First-principles data

monoclinic Ba2BiNbO6 (space group C2/m, monoclinic)
functional: DFT-r2SCAN
B/G: 2.99
longitudinal speed of sound: 5.24 km/s
transverse speed of sound: 2.52 km/s
Debye-averaged speed of sound: 2.83 km/s
Debye temperature: 336 K
κL,min: 0.91 W/(m·K)